Calculated properties

| Formula | Symmetry | Functional | Electrons per atom (filled shells, Rh 4d) | Band centre from the Fermi level (filled shells, Rh 4d) [eV] | Electrons per atom (filled shells, Zr 4d) | Band centre from the Fermi level (filled shells, Zr 4d) [eV] | Electrons per atom (filled shells, O 2p) | Band centre from the Fermi level (filled shells, O 2p) [eV] |
|---|---|---|---|---|---|---|---|---|
| triclinic O6 Rh1 Sr2 Zr1 | No. 2 | DFT-r2SCAN | 6.9 | -3.47 | 1.9 | -4.17 | 5.0 | -3.30 |